DFT results

Crystal & Space group & System & Method & Remark & Equilibrium activation energy of diffusion by Ni vacancies, from its most stable site (Ni-rich) [eV] & Equilibrium activation energy of diffusion by Al vacancies, from its most stable site (Ni-rich) [eV] & Equilibrium activation energy of diffusion by Ni vacancies, from its most stable site (Al-rich) [eV] & Equilibrium activation energy of diffusion by Al vacancies, from its most stable site (Al-rich) [eV] \\
\hline
NiAl intermetallic & #221 & Si impurity, element-rich limits at μi = μi(pure element) or where a vacancy formation energy reaches zero, other compounds neglected & optB86b-vdW on r2SCAN geometries & the same calculation in r2SCAN missed its lab check; this route is in doubt & 5.90 & 2.47 & 2.71 & 3.53 \\